r2SCAN+U predicts that vanadium(III) oxyfluoride (space group P2_1, monoclinic) (at a temperature of 300 K) has a lattice thermal conductivity of 14 W/(m K), an isotopically pure lattice thermal conductivity of 14 W/(m K), a lattice thermal conductivity in 100 nm grains of 9.2 W/(m K), a lattice thermal diffusivity of 4.6 mm²/s, an isochoric heat capacity of 2.93 MJ/(m³ K) and a heat capacity weighted anharmonic linewidth percent of frequency of 1.1.

r²SCAN gives YSc(AsO4)2 (space group I-4m2, tetragonal) (at a temperature of 300 K) a lattice thermal conductivity of 7.1 W/(m K), an isotopically pure lattice thermal conductivity of 7.1 W/(m K), a lattice thermal conductivity in 100 nm grains of 5.1 W/(m K), a lattice thermal diffusivity of 2.9 mm²/s, an isochoric heat capacity of 2.45 MJ/(m³ K) and a heat capacity weighted anharmonic linewidth percent of frequency of 2.0.

r2SCAN+rVV10 predicts that AgMg2InSe4 (space group I-42m, tetragonal) (at a temperature of 300 K) has a lattice thermal conductivity of 2.0 W/(m K), an isotopically pure lattice thermal conductivity of 2.0 W/(m K), a lattice thermal conductivity in 100 nm grains of 1.3 W/(m K), a lattice thermal diffusivity of 1.4 mm²/s, an isochoric heat capacity of 1.45 MJ/(m³ K) and a heat capacity weighted anharmonic linewidth percent of frequency of 2.0.

r²SCAN gives CuMgO2 (space group Cmme) (at 300 K) a lattice thermal conductivity of 19 W/(m K), an isotopically pure lattice thermal conductivity of 20 W/(m K), a lattice thermal conductivity in 100 nm grains of 11 W/(m K), a lattice thermal diffusivity of 5.5 mm²/s, an isochoric heat capacity of 3.48 MJ/(m³ K) and a heat capacity weighted anharmonic linewidth percent of frequency of 1.4.

r2SCAN+U gives chromium niobate (space group C2/m, monoclinic) (at a temperature of 300 K) a lattice thermal conductivity of 21 W/(m K), an isotopically pure lattice thermal conductivity of 21 W/(m K), a lattice thermal conductivity in 100 nm grains of 11 W/(m K), a lattice thermal diffusivity of 8.8 mm²/s, an isochoric heat capacity of 2.41 MJ/(m³ K) and a heat capacity weighted anharmonic linewidth percent of frequency of 0.96.

r²SCAN predicts that RhVO4 (space group Cmcm) (at 300 K) has a lattice thermal conductivity (a) of 30 W/(m K), a lattice thermal conductivity (b) of 29 W/(m K) and a lattice thermal conductivity (c) of 44 W/(m K).

r²SCAN predicts that wolframite-type scandium tantalate (at a temperature of 600 K) has a lattice thermal conductivity (a) of 4.8 W/(m K), a lattice thermal conductivity (b) of 3.4 W/(m K) and a lattice thermal conductivity (c) of 5.8 W/(m K).

r²SCAN predicts that BaCuO2(O2) (space group P-1, triclinic) (at a temperature of 300 K) has a lattice thermal conductivity (a) of 2.5 W/(m K), a lattice thermal conductivity (b) of 2.8 W/(m K) and a lattice thermal conductivity (c) of 2.4 W/(m K).

r2SCAN+rVV10 predicts that Cu2HgSnTe2S2 (space group Fmm2, orthorhombic) (at a temperature of 300 K) has a lattice thermal conductivity (a) of 1.2 W/(m K), a lattice thermal conductivity (b) of 1.1 W/(m K) and a lattice thermal conductivity (c) of 0.76 W/(m K).

r2SCAN+rVV10 gives LaEuI4 (space group C2/c) (at 600 K) a lattice thermal conductivity (a) of 0.50 W/(m K), a lattice thermal conductivity (b) of 0.32 W/(m K) and a lattice thermal conductivity (c) of 0.45 W/(m K).

r2SCAN+rVV10 predicts that CuAu-ordered copper aluminum diselenide (space group P-4m2, tetragonal) (at a temperature of 300 K) has a lattice thermal conductivity (a) of 2.6 W/(m K), a lattice thermal conductivity (b) of 2.6 W/(m K) and a lattice thermal conductivity (c) of 0.70 W/(m K).

r²SCAN predicts that Y3O2F5 (space group Pnma, orthorhombic) (at a temperature of 300 K) has a lattice thermal conductivity (a) of 3.8 W/(m K), a lattice thermal conductivity (b) of 2.0 W/(m K) and a lattice thermal conductivity (c) of 3.0 W/(m K).

r²SCAN gives strontium tetraphosphate (space group P-1, triclinic) (at a temperature of 300 K) a lattice thermal conductivity (a) of 0.92 W/(m K), a lattice thermal conductivity (b) of 1.0 W/(m K) and a lattice thermal conductivity (c) of 0.95 W/(m K).

r2SCAN+rVV10 predicts that YTeF (space group P4/nmm, tetragonal) (at a temperature of 300 K) has a lattice thermal conductivity of 2.0 W/(m K), an isotopically pure lattice thermal conductivity of 2.0 W/(m K), a lattice thermal conductivity in 100 nm grains of 1.7 W/(m K), a lattice thermal diffusivity of 1.0 mm²/s, an isochoric heat capacity of 1.91 MJ/(m³ K) and a heat capacity weighted anharmonic linewidth percent of frequency of 6.4.

r²SCAN predicts that Mo3Te4 (space group R-3) (at 600 K) (remark: metallic, and in good metals electrons carry most of the heat; the lattice part leaves out scattering by electrons, so may be too high) has a lattice thermal conductivity of 2.3 W/(m K), an isotopically pure lattice thermal conductivity of 2.4 W/(m K), a lattice thermal conductivity in 100 nm grains of 1.4 W/(m K), a lattice thermal diffusivity of 1.5 mm²/s, an isochoric heat capacity of 1.55 MJ/(m³ K) and a heat capacity weighted anharmonic linewidth percent of frequency of 2.9.

r²SCAN predicts that Gd6IrO12 (space group R-3, rhombohedral) (at a temperature of 600 K) has a lattice thermal conductivity (a) of 2.4 W/(m K), a lattice thermal conductivity (b) of 2.4 W/(m K) and a lattice thermal conductivity (c) of 2.9 W/(m K).

r²SCAN predicts that K3Ca2RuO6 (space group C2/m, monoclinic) (at a temperature of 300 K) has a lattice thermal conductivity of 5.5 W/(m K), an isotopically pure lattice thermal conductivity of 5.6 W/(m K), a lattice thermal conductivity in 100 nm grains of 3.8 W/(m K), a lattice thermal diffusivity of 2.3 mm²/s, an isochoric heat capacity of 2.37 MJ/(m³ K) and a heat capacity weighted anharmonic linewidth percent of frequency of 1.7.

r2SCAN+rVV10 gives CdBe4Te5 (space group I-4m2, tetragonal) (at a temperature of 300 K) a lattice thermal conductivity (a) of 14 W/(m K), a lattice thermal conductivity (b) of 14 W/(m K) and a lattice thermal conductivity (c) of 5.2 W/(m K).

r²SCAN predicts that Sr2Cu(BO3)2 (space group P2_1/c, monoclinic) (at a temperature of 600 K) has a lattice thermal conductivity (a) of 1.5 W/(m K), a lattice thermal conductivity (b) of 2.0 W/(m K) and a lattice thermal conductivity (c) of 2.0 W/(m K).

r2SCAN+U gives SrZnNiF6 (space group P-31c, trigonal) (at a temperature of 300 K) a lattice thermal conductivity of 3.5 W/(m K), an isotopically pure lattice thermal conductivity of 3.5 W/(m K), a lattice thermal conductivity in 100 nm grains of 2.7 W/(m K), a lattice thermal diffusivity of 1.4 mm²/s, an isochoric heat capacity of 2.58 MJ/(m³ K) and a heat capacity weighted anharmonic linewidth percent of frequency of 3.3.

r2SCAN+U predicts that FeGaTeO6 (space group P-31c, trigonal) (at a temperature of 600 K) has a lattice thermal conductivity of 4.5 W/(m K), an isotopically pure lattice thermal conductivity of 4.5 W/(m K), a lattice thermal conductivity in 100 nm grains of 3.6 W/(m K), a lattice thermal diffusivity of 1.3 mm²/s, an isochoric heat capacity of 3.58 MJ/(m³ K) and a heat capacity weighted anharmonic linewidth percent of frequency of 3.3.

r²SCAN predicts that BeGeAs2 (space group I-42d) (at 300 K) has a lattice thermal conductivity (a) of 46 W/(m K), a lattice thermal conductivity (b) of 46 W/(m K) and a lattice thermal conductivity (c) of 45 W/(m K).

r2SCAN+U predicts that MgMnF6 (space group R-3, rhombohedral) (at a temperature of 600 K) has a lattice thermal conductivity (a) of 3.6 W/(m K), a lattice thermal conductivity (b) of 3.6 W/(m K) and a lattice thermal conductivity (c) of 4.7 W/(m K).

r2SCAN+U gives EuFeTeO6 (space group P-31c, trigonal) (at a temperature of 600 K) a lattice thermal conductivity (a) of 3.1 W/(m K), a lattice thermal conductivity (b) of 3.1 W/(m K) and a lattice thermal conductivity (c) of 2.9 W/(m K).

r²SCAN predicts that SrCaZnAsP (space group Cmc2_1, orthorhombic) (at a temperature of 300 K) has a lattice thermal conductivity of 2.7 W/(m K), an isotopically pure lattice thermal conductivity of 2.7 W/(m K), a lattice thermal conductivity in 100 nm grains of 1.9 W/(m K), a lattice thermal diffusivity of 1.7 mm²/s, an isochoric heat capacity of 1.62 MJ/(m³ K) and a heat capacity weighted anharmonic linewidth percent of frequency of 2.1.

r²SCAN predicts that Mg2ZnS3 (space group Cc, monoclinic) (at a temperature of 600 K) has a lattice thermal conductivity of 5.9 W/(m K), an isotopically pure lattice thermal conductivity of 6.0 W/(m K), a lattice thermal conductivity in 100 nm grains of 3.7 W/(m K), a lattice thermal diffusivity of 3.2 mm²/s, an isochoric heat capacity of 1.86 MJ/(m³ K) and a heat capacity weighted anharmonic linewidth percent of frequency of 2.2.

r2SCAN+U predicts that Ni2PdF8 (space group C2/m, monoclinic) (at a temperature of 600 K) has a lattice thermal conductivity (a) of 2.3 W/(m K), a lattice thermal conductivity (b) of 3.1 W/(m K) and a lattice thermal conductivity (c) of 2.2 W/(m K).

r²SCAN predicts that Sc7BCl12 (space group R3, rhombohedral) (at a temperature of 300 K) has a lattice thermal conductivity (a) of 2.0 W/(m K), a lattice thermal conductivity (b) of 2.0 W/(m K) and a lattice thermal conductivity (c) of 2.4 W/(m K).

r²SCAN gives magnesium dititanate (space group C2/c, monoclinic) (at a temperature of 300 K) a lattice thermal conductivity of 7.3 W/(m K), an isotopically pure lattice thermal conductivity of 7.3 W/(m K), a lattice thermal conductivity in 100 nm grains of 5.3 W/(m K), a lattice thermal diffusivity of 2.5 mm²/s, an isochoric heat capacity of 2.89 MJ/(m³ K) and a heat capacity weighted anharmonic linewidth percent of frequency of 2.5.

r²SCAN predicts that BaNiC2 (space group Amm2, orthorhombic) (at a temperature of 300 K) has a lattice thermal conductivity of 12 W/(m K), an isotopically pure lattice thermal conductivity of 12 W/(m K), a lattice thermal conductivity in 100 nm grains of 6.9 W/(m K), a lattice thermal diffusivity of 5.6 mm²/s, an isochoric heat capacity of 2.06 MJ/(m³ K) and a heat capacity weighted anharmonic linewidth percent of frequency of 1.4.

r2SCAN+rVV10 gives Ba2Bi2O2Te3 (space group C2/m, monoclinic) (at a temperature of 300 K) a lattice thermal conductivity (a) of 0.92 W/(m K), a lattice thermal conductivity (b) of 2.5 W/(m K) and a lattice thermal conductivity (c) of 1.1 W/(m K).

r2SCAN+U+rVV10 predicts that MoBr3 (space group P63/mcm) (at 600 K) has a lattice thermal conductivity of 1.9 W/(m K), an isotopically pure lattice thermal conductivity of 1.9 W/(m K), a lattice thermal conductivity in 100 nm grains of 1.6 W/(m K), a lattice thermal diffusivity of 1.4 mm²/s, an isochoric heat capacity of 1.37 MJ/(m³ K) and a heat capacity weighted anharmonic linewidth percent of frequency of 3.3.